Computed values

Al₇CeCu₂Y₂ (space group R3̄m) was studied in r2SCAN, where its NN Cu–Al separation equals 2.54 Å, its Al–Al nearest-neighbor distance equals 2.71 Å, its NN Ce–Cu separation equals 3.18 Å and its NN Y–Al separation equals 3.19 Å.